Computed values

According to r2SCAN with HSE06 band edges, F on O's site in DyBi2O4I in P4/mmm (in the growth that favours it most) has a formation energy at the VBM for charge state +1 of -1.26 eV and a formation energy at the VBM for charge state 0 of 0.90 eV. At the r2SCAN with HSE06 band edges level, B on the Sn site in SrCaSn in #62 shows a charge-state transition level (0/−1) referenced to the VBM of 0.45 eV and a charge-state transition level (0/−1) under the CBM of 0.23 eV. At the r2SCAN with HSE06 band edges level, Pt on the Si site in beta-Si3N4 in #176 shows a ZPL energy for hole capture by the -2 charge state of 3.40 eV, a Franck–Condon shift for hole capture at charge -2 of 0.96 eV, a ⟨ħω⟩ (h⁺ capture, initial q = -2) of 67 meV, a lower bound on the Huang–Rhys factor S for hole capture in charge state -2 of 14.4, a classical hole capture barrier from the configuration coordinate diagram (initial charge -2) of 1.55 eV and a peak emission energy E_em for hole capture at charge -2 (if radiative) of 2.44 eV. At the hybrid DFT (HSE06) level, a Ge interstitial in MgGe2O5 in #2 (remark: further charges may be stable) shows a charge-state transition level (+4/+2) referenced to the VBM of 2.90 eV, a charge-state transition level (+4/+2) under the CBM of 1.76 eV, a charge-state transition level (+2/0) referenced to the VBM of 3.47 eV and a charge-state transition level (+2/0) under the CBM of 1.19 eV. At the r2SCAN with HSE06 band edges level, Al on the Zn site in ZnRh2O4 in #227 (remark: further charges may be stable) shows a number of unpaired electrons (q = +1) of 0.00 and a number of unpaired electrons (q = 0) of 1. At the r2SCAN+U level, the Ni2P2O7(010) surface in #12 (outermost layer Ni, subsurface 2 O, from the bulk band edges) shows an E_vac − E_VBM of 7.20 eV. At the r2SCAN+rVV10 with HSE06 band edges level, Cl on the S site in Cs2Ni3S4 in #194 (4e site at (0, 0, 0.15), most favorable growth conditions for the defect) (remark: further charges may be stable) shows a formation energy at the VBM for charge state +1 of 0.92 eV, a formation energy at the VBM for charge state 0 of 1.98 eV and a formation energy at the VBM for charge state -1 of 3.56 eV. At the DFT (r2SCAN) level, a neutral Mg vacancy defect in CaMgGeO4 olivine (at the Mg-rich extreme) shows an unrelaxed defect formation energy of 10.55 eV and a change in total magnetization of 2 μB. According to r2SCAN+rVV10 with HSE06 band edges, an In vacancy defect in monoclinic InSe (at the allowed chemical potentials that minimize its formation energy) (remark: further charges may be stable) has a formation energy at the VBM for charge state -3 of 4.93 eV. At the r2SCAN with HSE06 band edges level, Se vacancy in AgCu2PSe4 in I-42m (in the growth that favours it most) (remark: further charges may be stable) shows a formation energy at the VBM for charge state 0 of 1.24 eV. At the DD-RSH-CAM level, an interstitial H atom in Ba2Zr7O16 in #148 shows a charge-state transition level (+1/−1) referenced to the VBM of 4.82 eV and a charge-state transition level (+1/−1) under the CBM of 1.67 eV. According to r2SCAN with HSE06 band edges, Ni on the Ti site in CaTi2O5 in #55 (4h site at (0.12, 0.64, 0.5)) (remark: further charges may be stable) has a charge-state transition level (+3/+2) referenced to the VBM of 0.77 eV, a charge-state transition level (+3/+2) under the CBM of 3.53 eV, a charge-state transition level (+2/+1) referenced to the VBM of 0.80 eV, a charge-state transition level (+2/+1) under the CBM of 3.49 eV, a charge-state transition level (+1/0) referenced to the VBM of 1.02 eV and a charge-state transition level (+1/0) under the CBM of 3.27 eV. At the r2SCAN+U level, a (010)-oriented surface of NaCaMn2(HPO4)2(PO4) in #15 (outermost layer a half layer of H4O4, subsurface Na, from the bulk band edges) shows an EA of 1.62 eV. At the r2SCAN with HSE06 band edges level, interstitial H in CuGeAsS in R3m (in the growth that favours it most) shows a formation energy at the VBM for charge state +1 of 1.34 eV, a formation energy at the VBM for charge state 0 of 1.71 eV and a formation energy at the VBM for charge state -1 of 2.55 eV. At the DFT (r2SCAN) level, the (001) surface of Sr3Ca3Au4 in Amm2 (ending in Sr2Au2 over Au) shows a work function of 2.82 eV. At the DFT (r2SCAN) level, the V5Si(110) surface in #65 (outermost layer Si, subsurface V and, on the other side, outermost layer V, subsurface V and V) shows an average surface energy of 2.78 J/m² and a mean direction-averaged surface stress (tensile positive) of 2.0 N/m.